Calculations on the (010) face of BiMnSe₃ (P2₁/m) (12.7 Å thick film) with hybrid DFT (HSE06) (remark: doubtful: it includes the strain energy of another functional's geometry) yield a surface energy of 0.26 J/m².